CoTiSi in P-62m, ε_biax = +0.5% in the (0001) plane by PBE → strain normal to the (0001) plane -0.474 %
AlLiS2 in P3m1, ε_biax = +3% in the (0001) plane by PBEsol → strain normal to the (0001) plane -2.415 %
4H-Mn2SrBaO6, ε_biax = +1% in the (0001) plane by PBEsol (remark: not the ground state) → strain normal to the (0001) plane -0.505 %
hcp Co in P6_3/mmc, ε_biax = +0.8% in the (0001) plane by PBE → strain normal to the (0001) plane -0.419 %
Al2GaInO6 in R3, ε_biax = +1.5% in the (0001) plane by PBEsol → strain normal to the (0001) plane -1.009 %
Al2LuYO6 in P-3m1, ε_biax = +0.8% in the (0001) plane by PBE → strain normal to the (0001) plane -0.834 %
MoWSe4 in P-6m2, ε_biax = +0.8% in the (0001) plane by PBE+D3(BJ) → strain normal to the (0001) plane -0.309 %
NbTaAg2O6 in R3, ε_biax = +1.5% in the (0001) plane by PBEsol → strain normal to the (0001) plane -1.633 %
CdMg2PAs in P3m1, ε_biax = -1.2% in the (0001) plane by PBE → strain normal to the (0001) plane 0.791 %
Co4NbTa in P-6m2, ε_biax = +0.8% in the (0001) plane by PBE → strain normal to the (0001) plane -0.595 %
Li2TaNbO6 in R-3, +2% biaxial strain in the (0001) plane by PBEsol → strain normal to the (0001) plane -1.417 %
MoN in P6_3/mmc, ε_biax = -1.6% in the (0001) plane by PBEsol → strain normal to the (0001) plane 0.924 %
ReSSe in P-3m1, ε_biax = +2% in the (0001) plane by PBE+D3(BJ) → strain normal to the (0001) plane -1.841 %
Mo4S5SeTe2 in P3m1, ε_biax = -4.5% in the (0001) plane by rev-vdW-DF2 → strain normal to the (0001) plane 2.210 %
Al2GaInN4 in P3m1, ε_biax = -1% in the (0001) plane by PBE → strain normal to the (0001) plane 0.498 %
NiMnP in P-62m, ε_biax = +0.8% in the (0001) plane by PBE → strain normal to the (0001) plane -0.855 %